First-principles data

Calculations on MgGeSbAs (C2) with r2SCAN meta-GGA yield an average volume per atom of 27.9 Å³ per atom.